According to rev-vdW-DF2, the reaction MoHCp(CO)3* → MoCp(CO)3* + H* on Mo(110) precovered with 9.1 NH per nm² (1.75 nm² cell) (remark: this method missed its lab check on clean surfaces' barriers; an adsorbed state may be short-lived; it may split as it lands; the layer has a lower arrangement that the search missed; no saddle was found on the path) has a peak energy of the proposed reaction pathway with respect to the adsorbed reactant of 0.28 eV.

At the rev-vdW-DF2 level, the reaction SiH3N(CH3)2* → SiH2N(CH3)2* + H* on Si-terminated CoSi2(111) precovered with 5.4 Co per nm² (1.12 nm² cell) (remark: this method missed its lab check on clean surfaces' barriers; an adsorbed state may be short-lived; it may split as it lands; no saddle was found on the path) shows a peak energy of the proposed reaction pathway with respect to the adsorbed reactant of 0.00 eV.

At the rev-vdW-DF2 level, the dissociation of adsorbed O3 into adsorbed O2 and O on Cl-precovered Ru(0001) (5.9 Cl atoms per nm²) (1.02 nm² cell) (remark: this method missed its lab check on clean surfaces' barriers; an adsorbed state may be short-lived; it may split as it lands; no saddle, as the path falls straight to the products; the top lies below the separated reactants or products) shows a peak energy of the proposed reaction pathway with respect to the adsorbed reactant of -0.07 eV.

At the optB88-vdW//rev-vdW-DF2 level, the dissociation step *AlH2(CH3) → *AlH2 + *CH3 on the (110) facet of RuAl terminated by both Al and Ru (remark: the same calculation in rev-vdW-DF2 missed its lab check; a bond is so stretched that an adsorbate may be little more than its pieces; the barrier may be far too high, as the path may not begin at the reactant's lowest pose; no saddle, as the path falls straight to the products) shows a peak energy of the proposed reaction pathway with respect to the adsorbed reactant of 1.17 eV.